First-principles data

Formula; Space group; Theory; Result
Mg11RuW12O48; P2; r2SCANh; energy of formation -2.52 eV per atom
SrCaSiO4; Pnma, No. 62; r²SCAN; electronic permittivity by r2SCAN 2.77